| compound | symmetry | theory | result |
|---|---|---|---|
| Au2SnSb | Pmmm | DFT-r2SCAN | DOS at EF with SOC 0.45 per eV per atom |
| Pd3Bi2As | Cmc21 | DFT-r2SCAN | DOS at EF with SOC 0.41 per eV per atom |
| Ir2HfScCa | I-4m2 | DFT-r2SCAN | DOS at EF with SOC 0.49 per eV per atom; SOC-corrected cohesive energy 5.78 eV per atom |
| Zn2Pt2ScLa | P-3m1 | DFT-r2SCAN | DOS at EF with SOC 0.83 per eV per atom; SOC-corrected cohesive energy 4.46 eV per atom |